First-principles data

Crystal & Space group & System & Theory & Remark & Result \\
\hline
Ba2V3O9 & P21 & Cr substituting for V (site 3 of 3), 1 in 6 & r2SCAN meta-GGA & - & net spin moment of the cell 3 μB \\
tetragonal barium tungstate & - & Cs_Ba defect, 1-in-4 replacement & DFT-LDA & - & net spin moment of the cell 0.998 μB; largest spin moment on one atom 0.091 μB \\
Li2LaBiSe4 & P2/m & Sb_Se defect (next to 2 Bi, 1 La and 3 Li), 1-in-16 replacement & DFT (PBEsol) & doubtful & net spin moment of the cell 0.111 μB; largest spin moment on one atom 0.040 μB \\
SnZrBr6 & C2/m & In_Sn defect, 1-in-4 replacement & r2SCAN+D3(BJ) & - & net spin moment of the cell 1 μB; largest spin moment on one atom 0.308 μB \\